Calculated properties

According to r2SCAN meta-GGA, ordered KAl₀.₅In₀.₅Te₂ (space group I4̄2m, tetragonal) has a theoretical band-gap energy of 1.63 eV.